Calculated properties

crystal; system; functional; remark; barrier to permeation (highest point of the easiest path through the glass, relative to the free gas) [eV]; barrier to diffusion (highest point of the easiest path through the glass, relative to the lowest site) [eV]
amorphous SiO2; one H2 molecule, at one cell's bottleneck, in a ring of 6 Si and 6 O atoms, centred 2.3 Å from the nearest atom of the undisturbed glass, closest contact H to O 2.42 Å; PBE0-D3(BJ) on r2SCAN+rVV10 geometries; "not checked against measurements; a learned potential made the glass"; 0.24; 0.40